Simulation summary

ZnCd7Te8 [F-43m, No. 216], substitutional Ni on the Zn site (Ni_Zn) by r2SCAN+rVV10 with HSE06 band edges -> ZPL (h⁺ capture at q = -1) 1.12 eV, E_rel (h⁺ capture at q = -1) 0.13 eV, luminescence band maximum for radiative capture of a hole by the defect with charge -1 1.00 eV, free-to-bound emission linewidth at 300 K (hole capture in charge state -1) 0.19 eV